Simulation summary

At the RPBE level, a near-interface Si dangling bond with three C neighbours in SiO₂ on the polar 4H-SiC surfaces (0.8 Å into the 4H-SiC from interface 1, the Si face, (0001), of 4H-SiC against SiO2, total charge 0, reaction: Si-H + NH3 → Si-NH2 + H2) (remark: one path at one site in one model; the bonds that change differ from those named; not checked against measurements) shows an E(initial) w.r.t. isolated passivated site (q = 0) + gas-phase NH₃ of 1.04 eV and a relative energy of the final state (zero = neutral passivated site alone + NH₃ gas) of 1.09 eV.

According to r2SCAN+rVV10, a near-interface dangling-bond defect on a Si atom bonded to three O atoms, in SiO₂ on (001) silicon (model 2) (2.6 Å into the amorphous SiO2 from interface 1, total charge 0, reaction: Si-H + NH3 → Si-NH2 + H2) (remark: one path at one site in one model; not checked against measurements) has an E(initial) w.r.t. isolated passivated site (q = 0) + gas-phase NH₃ of -0.42 eV, an E_TS − [E(neutral passivated site) + E(NH₃, gas)] of 1.74 eV and a relative energy of the final state (zero = neutral passivated site alone + NH₃ gas) of -0.61 eV.